Simulation summary

the reaction Cu(cyclo[CCHCHCHCH])(P(CH3)3)* → Cu(P(CH3)3)* + cyclo[CCHCHCHCH]* on Cu(111) was studied in harmonic transition-state theory on optB88-vdW//rev-vdW-DF2 (remark: the same calculation in rev-vdW-DF2 missed its lab check on barriers), where its log10 k$_{fwd}$ (s⁻¹) at 200 °C equals 4.5, its log10 k$_{fwd}$ (s⁻¹) at 300 °C equals 6.1, its log10 k$_{fwd}$ (s⁻¹) at 400 °C equals 7.3 and its log10 of the backward rate constant in site⁻¹ s⁻¹ at 300 °C and unit coverages equals 13.1.
Within harmonic transition-state theory on RPBE//rev-vdW-DF2, the reaction Rh(MeCp)(chd)* + H* → Rh(chd)* + MeCpH* on Rh(111) (MeCpH: 1-methylcyclopentadiene, chd: 1,3-cyclohexadiene) (remark: the saddle is only one stage's, and another may be higher; DFT didn't follow the whole path; the saddle is mainly another motion than the bond's breaking) is found to have a log10 of the forward rate constant in site⁻¹ s⁻¹ at 200 °C and unit coverages of 1.5, a log10 of the forward rate constant in site⁻¹ s⁻¹ at 300 °C and unit coverages of 3.4, a log10 of the forward rate constant in site⁻¹ s⁻¹ at 400 °C and unit coverages of 4.7 and a log10 of the backward rate constant in site⁻¹ s⁻¹ at 300 °C and unit coverages of -5.3.
the reaction Al(CH3)3* → Al(CH3)2* + CH3* on Al/Ni-terminated NiAl(110) precovered with 3.7 (Cp) per nm² (lateral cell area: 1.64 nm²) was studied in harmonic transition-state theory on rev-vdW-DF2 (remark: this method missed its lab check on clean surfaces' barriers; it may split as it lands; the barrier may be too high, as the path starts above the reactants' lowest state; the saddle has no imaginary mode on a rigid slab; the saddle is mainly another motion than the bond's breaking; may be too fast, as any rise to the separated fragments isn't counted), where its log10 k$_{fwd}$ (s⁻¹) at 200 °C equals -3.4, its log10 k$_{fwd}$ (s⁻¹) at 300 °C equals -1.0 and its log10 k$_{fwd}$ (s⁻¹) at 400 °C equals 0.6.
scission of surface-bound CHCO into surface-bound CH and CO on Ru(0001) was studied in harmonic transition-state theory on optB88-vdW//rev-vdW-DF2 (remark: the same calculation in rev-vdW-DF2 missed its lab check on barriers), where its log10 k$_{fwd}$ (s⁻¹) at 200 °C equals 10.2, its log10 k$_{fwd}$ (s⁻¹) at 300 °C equals 10.8, its log10 k$_{fwd}$ (s⁻¹) at 400 °C equals 11.3 and its log10 of the backward rate constant in site⁻¹ s⁻¹ at 300 °C and unit coverages equals 1.1.